At the HSEsol level, the (100) surface of Rb2AgPS4 [P-1] (11.5 Å film) shows an ionization potential (IP) of 4.79 eV.

At the BEEF-vdW level, a free-standing 2D crystal of ordered SnSe1.5Te0.5 [No. 31] (2 layers) (remark: doubtful) shows an ionization potential (IP) of 5.52 eV.

At the r²SCAN+D3(BJ) level, the (010) surface plane of AlAs2Ga2P [No. 44] (7.9 Å film) shows an ionization potential (IP) of 5.48 eV.

According to DFT-PBEsol, the (001) surface plane of Ca2NF (calcium nitride fluoride) [No. 227] (7.4 Å film) has an ionization potential (IP) of 2.94 eV.

According to DFT (LDA), the (010) surface plane of As4Ga2In3P [No. 8] (8.3 Å film) has an ionization potential (IP) of 5.17 eV.

According to DFT-PBEsol, the (100) surface of Fr2Na3Br5 [C2/m] (13.2 Å film) has an ionization potential (IP) of 5.48 eV.

According to rVV10+U, the (10-10) surface plane of alpha-uranium trioxide [No. 164] (13.0 Å film) has an ionization potential (IP) of 7.57 eV.

At the HISS level, In substituting for Ge in a sheet of GeS (1 in 16) (remark: doubtful) shows an ionization potential (IP) of 6.83 eV.

At the r²SCAN+rVV10 level, the (010) surface plane of alpha-PbCl2-type manganese(II) fluoride (10.5 Å film) (remark: not the ground state) shows an ionization potential (IP) of 5.81 eV.

According to DFT-PBEsol, a (100)-oriented film of Al2AsInP2 (about 8 Å thick (on the ordered crystal's own axes), with N for the outermost As) has an ionization potential (IP) of 5.24 eV.

According to DFT-PBEsol, the (110) surface plane of pyrite-type zinc peroxide (8.6 Å film) has an ionization potential (IP) of 5.41 eV.

At the DFT-HSE06 level, the (010) surface plane of Cd2OS [No. 8] (3.9 Å film) shows an ionization potential (IP) of 6.71 eV.

According to DFT-PBEsol, the (110) surface plane of Fr2S2Te [No. 36] (12.8 Å film) has an ionization potential (IP) of 3.63 eV.

According to DFT-HSE06, the (001) surface plane of ordered Si0.5Sn0.5 [No. 58] (10.6 Å film, hydrogen-capped) has an ionization potential (IP) of 4.98 eV.

At the TASK level, the (110) surface of Na2AgCl3 [I4/mmm] (11.1 Å film) shows an ionization potential (IP) of 5.42 eV.

According to mBEEF, the (11-20) surface plane of CdGeO6Te [No. 149] (10.1 Å film) has an ionization potential (IP) of 7.70 eV.

According to TASK, the (10-10) surface plane of AgAlSe2 (silver aluminum selenide) [No. 166] (6.4 Å film) has an ionization potential (IP) of 4.78 eV.

According to TASK, a (100)-oriented film of CdMgO6Zn4 (about 13 Å thick ({001} on the underlying tetragonal axes), with Sn for the outermost Zn) has an ionization potential (IP) of 5.26 eV.

According to DFT-PBEsol, the (100) surface plane of SrO2 (strontium peroxide) [No. 71] (14.7 Å film) has an ionization potential (IP) of 3.26 eV.

According to DFT-r2SCAN, the (110) surface of ZnSnBi2 [I-42d] (4.6 Å film) has an ionization potential (IP) of 4.59 eV.

According to DFT (LDA), neutral W_{Te} in a sheet of STeW (48-atom cell) (remark: doubtful) has an ionization potential (IP) of 5.18 eV.

At the DFT-HSE06 level, the (100) surface plane of Al2BGaN4 [No. 82] (8.5 Å film) (remark: doubtful: a missing or small moment may come from starting with too little spin, or none) shows an ionization potential (IP) of 6.18 eV.

According to DFT-HSE06, Se_{Te} in a sheet of WTe2 (tungsten ditelluride) (4.17% Se) (remark: doubtful) has an ionization potential (IP) of 5.04 eV.

At the DFT-PBEsol level, the (010) surface plane of ordered In0.5Al0.5Se [No. 9] (13.0 Å film) shows an ionization potential (IP) of 4.93 eV.